First-principles data

hexagonal HoPtAl (P-62m); r2SCAN; volume 19.3 Å³/atom
YCuGa3 (I4mm); r2SCAN; bulk modulus 95 GPa
Rh(001) on LaScO3(100) (orthorhombic perovskite structure); r²SCAN+rVV10 (remark: this method failed a lab check: a work of adhesion's change between two substrates); work of separation 1.94 J/m²; work of adhesion (at most twice the metal's surface energy) 1.94 J/m²; contact angle 112 degrees
Fm-3m TaN(100) on Fm-3m NaF(100); r²SCAN+rVV10 (remark: this method failed a lab check: work of separation); work of separation 1.45 J/m²
cadmium chloride (0001) (R-3m) on a Bi2GeTe4(0001) (R-3m) substrate; r²SCAN+rVV10 with HSE06 band edges; valence offset (film less substrate) -3.65 eV; conduction offset (film less substrate) 0.866 eV
silicon(110) with a lithium overlayer; r²SCAN with HSE06 band edges; electron barrier 0.294 eV; hole barrier 0.825 eV
antimony(0001) (R-3m)/copper(111) (Fm-3m) interface; r²SCAN+rVV10; work of separation 1.43 J/m²; shortest distance across 2.66 Å; contact potential -0.572 eV
boron phosphide (110) with a scandium monosilicide overlayer; r2SCAN; interface energy 0.494 J/m²
tetragonal Fe11Co7Al2 (P4/mmm); r2SCAN; strain at the best simple match to GaAs(001) that keeps its symmetry 0.3 %
triclinic YBiHf2O8 (P1); r2SCAN; formation energy -2.98 eV/atom
trigonal HfTaNb2P3S (P3m1); r2SCAN; bulk modulus 183 GPa
tetragonal Ni3CuBe2Zn (I4mm); r2SCAN; bulk modulus 180 GPa
gallium arsenide (110) (F-43m)/cesium lead bromide (010) (Pnma) interface; r²SCAN+rVV10; work of separation 0.473 J/m²; shortest distance across 2.55 Å; interface dipole 0.0412 eV
cobalt(10-11) (P63/mmc)/silicon nitride (10-10) (P31c) Schottky contact; r²SCAN+rVV10 with HSE06 band edges (remark: this method failed a lab check: a barrier's change between two metals on one substrate); electron barrier 4.19 eV; hole barrier 1.95 eV
ruthenium(0001) (P63/mmc)/lithium sulfide (111) (Fm-3m) interface; r²SCAN+rVV10 (remark: this method failed a lab check: work of separation); work of separation 0.757 J/m²
Fm-3m CsF(100) on Immm CsS(011); r²SCAN+rVV10 with HSE06 band edges; valence offset (film less substrate) -3.48 eV; conduction offset (film less substrate) 1.16 eV